ordered PbSe0.5Te0.5 [Imma, #74]
functional: GFN1-xTB (tight binding)
energy relative to the P4/mmm order: -27.39 meV/atom

Ag2MgZrSeS3 [Pm, #6]
functional: PET-MAD-S 1.6 (machine-learned potential)
bulk modulus: 60 GPa

AgZnAlSe3 [Cc, #9]
functional: GAM
remark: doubtful: it includes the strain energy of another functional's geometry
energy relative to the Cm order with 71% unlike pairs: -3.092 meV/atom

Co3PtCu3 [Imm2, #44]
functional: EAM (force field)
remark: without LO-TO splitting
highest zone-center phonon: 292 cm-1